Calculated properties

gallium aluminum nitride GaAl2N3 (P3m1), under uniaxial strain of -2% in the [0001] direction by r²SCAN → average Poisson strain 0.337 %
CdAs2 (cadmium diarsenide) (I4_122), under uniaxial strain of -0.8% in the [110] direction by r²SCAN → average Poisson strain 0.147 %
BeZn4S4Te (R3m), under uniaxial strain of -1.2% in the [11-20] direction by HSE06 → average Poisson strain 0.330 %
Nb-Au compound NbAu4 (I4/m), under uniaxial strain of -0.8% in the [001] direction by r²SCAN → average Poisson strain 0.335 %
CdZn2STe2 (I-4m2), under uniaxial strain of -1.5% in the [001] direction by HSE06 → average Poisson strain 0.568 %
wurtzite zinc(II) sulfide, under uniaxial strain of -1.5% in the [1-100] direction by r²SCAN → average Poisson strain 0.434 %
ordered Hg0.4Zn0.6S (R3m), under uniaxial strain of +2% in the [11-20] direction by HSE06 → average Poisson strain -0.635 %
Si5C3 (R3m), under uniaxial strain of -1% in the [0001] direction by r²SCAN → average Poisson strain 0.273 %
BaB2GeO6 (R-3), -1.5% uniaxial strain along [0001] by r²SCAN → average Poisson strain 0.356 %
lead cadmium tin selenide Pb2CdSnSe4 (R3m), under uniaxial strain of +0.8% in the [0001] direction by HSE06 → average Poisson strain -0.254 %
Mn2AlGe (I4mm), +2% uniaxial strain along [110] by r²SCAN → average Poisson strain -0.414 %
ordered Ge0.125Si0.875 (P-4m2), under uniaxial strain of -3% in the [001] direction by r²SCAN → average Poisson strain 0.844 %